We ran DFT-r2SCAN on V2ZrSiC4 (P3m1, trigonal) and found that its electronic DOS in a window of about ±0.2 eV centered on the Fermi energy is 0.650 states/eV per atom.
We ran DFT-PBEsol on GaCoU (P-62m, hexagonal) and found that its electronic DOS in a window of about ±0.2 eV centered on the Fermi energy is 1.396 states/eV per atom, its spin polarization near the Fermi level is 51.09 %, its G_VRH is 56.16 GPa, its Young's modulus (Voigt–Reuss–Hill average) is 150.0 GPa, its elastic tensor component C11 is 187.3 GPa and its elastic tensor component C12 is 110.2 GPa.
We ran DFT-r2SCAN on V2OF5 (C2, monoclinic) ((001) in-plane biaxial strain of -1.2%) (remark: doubtful: the cells may be in different spin or electronic states, so their differences needn't come from the stated change) and found that its electronic DOS in a window of about ±0.2 eV centered on the Fermi energy is 0.303 states/eV per atom, its strain energy is -1.366 meV/atom and its mean in-plane stress σ∥ (positive = tensile) is -0.333 GPa.
We ran DFT-HSE06 on PtNi3Si2 (P-6m2) (at 1.5 GPa) and found that its electronic DOS in a window of about ±0.2 eV centered on the Fermi energy is 0.334 states/eV per atom.
We ran optB88-vdW on Sr2Cu2Al (R-3m) (-2.4% biaxial strain in the (0001) plane) and found that its electronic DOS in a window of about ±0.2 eV centered on the Fermi energy is 0.653 states/eV per atom.
When In2NP (R3m, rhombohedral) is calculated with DFT-PBEsol, the electronic DOS in a window of about ±0.2 eV centered on the Fermi energy is 0.129 states/eV per atom.
When Ga4Pd2Sc (R-3m, rhombohedral) is calculated with DFT-r2SCAN, the electronic DOS in a window of about ±0.2 eV centered on the Fermi energy is 0.321 states/eV per atom, the G_VRH is 34.77 GPa, the Young's modulus (Voigt–Reuss–Hill average) is 94.62 GPa, the elastic tensor component C11 is 181.5 GPa, the elastic tensor component C12 is 97.92 GPa and the elastic tensor component C13 is 76.37 GPa.
When α-tungsten monoboride ((110) biaxial strain, ε∥ = +1%, ε⊥ = 0) is calculated with MS1, the electronic DOS in a window of about ±0.2 eV centered on the Fermi energy is 0.301 states/eV per atom.
When RuNb5 (P4/mmm, tetragonal) ((001) in-plane biaxial strain of +2%) is calculated with DFT-HSE06, the electronic DOS in a window of about ±0.2 eV centered on the Fermi energy is 0.624 states/eV per atom.
When ZrPt2Ni (I4/mmm) is calculated with DFT-PBEsol, the electronic DOS in a window of about ±0.2 eV centered on the Fermi energy is 0.533 states/eV per atom, the average Fermi velocity is 3.596 10⁵ m/s, the G_VRH is 95.25 GPa, the Young's modulus (Voigt–Reuss–Hill average) is 250.9 GPa, the elastic tensor component C11 is 303.5 GPa and the elastic tensor component C12 is 195.2 GPa.
We ran MN15-L on LiAg8 (P-3m1, trigonal) and found that its electronic DOS in a window of about ±0.2 eV centered on the Fermi energy is 0.267 states/eV per atom.
In experiments on Gd (P63/mmc), the ordered moment is 6.44 μB (single crystal, for Gd, local 4f moment by spin density integration, below saturation at unstated measurement temperature, excludes conduction electron polarization, polarized neutron diffraction). When hcp Gd (P63/mmc) is calculated with DFT-HSE06, the electronic DOS in a window of about ±0.2 eV centered on the Fermi energy is 0.496 states/eV per atom, the spin polarization near the Fermi level is 0.50 % and the maximum site-projected spin moment is 7.137 μB.
We ran DFT-HSE06 on BiSnCu (R-3m, rhombohedral) (at 3 gigapascals) (remark: doubtful) and found that its electronic DOS in a window of about ±0.2 eV centered on the Fermi energy is 0.315 states/eV per atom.
When Ca3ZnO (Pm-3m) is calculated with DFT (LDA), the electronic DOS in a window of about ±0.2 eV centered on the Fermi energy is 0.694 states/eV per atom and the elastic tensor component C44 is 41.51 GPa.
We ran DFT-r2SCAN on HfTa2CrC4 (C2/m) and found that its electronic DOS in a window of about ±0.2 eV centered on the Fermi energy is 0.171 states/eV per atom, its spin polarization near the Fermi level is -44.96 % and its maximum site-projected spin moment is 2.405 μB.
We ran TM on Bi2Cr2Ra (I4/mmm, tetragonal) (at 1 gigapascals) and found that its electronic DOS in a window of about ±0.2 eV centered on the Fermi energy is 0.567 states/eV per atom and its maximum site-projected spin moment is 3.713 μB.